Simulation summary

crystal  symmetry  theory  mass density [g/cm^3]  average nearest-neighbor distance [angstrom]  a [angstrom]  b lattice parameter [angstrom]  c-axis lattice parameter [angstrom]  lattice angle β of the conventional cell [degrees]
VMo3TeSSe6  Pm  r2SCAN+D3(BJ)  6.504  2.489  5.746  3.319  13.02  90.47